DFT results

According to MACE-MPA-0 (machine-learned potential), Mn2HfMoO8 in Cmmm (remark: without LO-TO splitting) has a highest-frequency Γ mode without LO–TO splitting of 741 cm^-1.
According to GGA-PBEsol, V8Re in I4/mmm (remark: without LO-TO splitting) has a highest-frequency Γ mode without LO–TO splitting of 299 cm^-1.
At the HSE level, Pb2SnSiP4 in I-4 (remark: without LO-TO splitting) shows a highest-frequency Γ mode without LO–TO splitting of 476 cm^-1.
At the GGA-PBEsol level, TlAuCdS2 in P2/c (remark: without LO-TO splitting) shows a highest-frequency Γ mode without LO–TO splitting of 332 cm^-1.
At the GGA-PBEsol level, Hf6ZnBi2 in P-62m (remark: without LO-TO splitting) shows a highest-frequency Γ mode without LO–TO splitting of 258 cm^-1.
According to SevenNet-l3i5 (machine-learned potential), YAlCO in P63mc (remark: without LO-TO splitting) has a highest-frequency Γ mode without LO–TO splitting of 668 cm^-1.
At the PET-OMat-S (machine-learned potential) level, Hf2MnFe3 in R-3m (remark: without LO-TO splitting) shows a highest-frequency Γ mode without LO–TO splitting of 335 cm^-1.
At the PET-OMAD-S (machine-learned potential) level, Nb8Tl in I4/mmm (remark: without LO-TO splitting) shows a highest-frequency Γ mode without LO–TO splitting of 201 cm^-1.
At the MACE-MPA-0 (machine-learned potential) level, Ca2CdAsBi in Cmc21 (remark: without LO-TO splitting) shows a highest-frequency Γ mode without LO–TO splitting of 222 cm^-1.
According to GGA-PBEsol, Lu3Si7 in Cmmm (remark: without LO-TO splitting) has a highest-frequency Γ mode without LO–TO splitting of 431 cm^-1.
At the HSE level, Hf3Zr3CoSb2 in P-62m (remark: without LO-TO splitting) shows a highest-frequency Γ mode without LO–TO splitting of 212 cm^-1.
According to PET-MAD-S 1.6 (machine-learned potential), Ag2AsPO6 in C2/m (remark: without LO-TO splitting) has a highest-frequency Γ mode without LO–TO splitting of 1083 cm^-1.
According to GGA-PBEsol, Hg3SeTe2 in I-4m2 (remark: without LO-TO splitting) has a highest-frequency Γ mode without LO–TO splitting of 148 cm^-1.
At the MACE-MPA-0 (machine-learned potential) level, CuAu2Sn4 in C2/m (remark: without LO-TO splitting) shows a highest-frequency Γ mode without LO–TO splitting of 171 cm^-1.
According to PET-OMAD-S (machine-learned potential), Pb2SbTaO6 in R-3 (at 6 GPa) (remark: without LO-TO splitting) has a highest-frequency Γ mode without LO–TO splitting of 740 cm^-1.
At the PET-MAD-S 1.6 (machine-learned potential) level, PbLa3Te4 in Cmmm (remark: without LO-TO splitting) shows a highest-frequency Γ mode without LO–TO splitting of 131 cm^-1.
At the GGA-PBEsol level, Cd4HgZnTe6 in P3m1 (remark: without LO-TO splitting) shows a highest-frequency Γ mode without LO–TO splitting of 182 cm^-1.
According to PET-OMat-S (machine-learned potential), Pd5Ag4 in I4/mmm (remark: without LO-TO splitting) has a highest-frequency Γ mode without LO–TO splitting of 170 cm^-1.
At the r²SCAN level, calcium zirconium trioxide in Amm2 (remark: without LO-TO splitting) shows a highest-frequency Γ mode without LO–TO splitting of 617 cm^-1.
At the PET-OMAD-S (machine-learned potential) level, InAl2P2Sb in Imm2 (remark: without LO-TO splitting) shows a highest-frequency Γ mode without LO–TO splitting of 406 cm^-1.
At the PET-OMat-S (machine-learned potential) level, Cr2Hf2C3 in C2/m (remark: without LO-TO splitting) shows a highest-frequency Γ mode without LO–TO splitting of 721 cm^-1.
According to SevenNet-l3i5 (machine-learned potential), Pb4SSeTe2 in P4/mmm (remark: without LO-TO splitting) has a highest-frequency Γ mode without LO–TO splitting of 135 cm^-1.
According to GGA-PBEsol, double perovskite Cs2AgAuCl6 in I4/mmm (+2.4% uniaxial strain along [001], other dimensions held) (remark: without LO-TO splitting) has a highest-frequency Γ mode without LO–TO splitting of 325 cm^-1.
At the PET-MAD-S 1.6 (machine-learned potential) level, Mg3Hg3S2Te4 in P3m1 (remark: without LO-TO splitting) shows a highest-frequency Γ mode without LO–TO splitting of 363 cm^-1.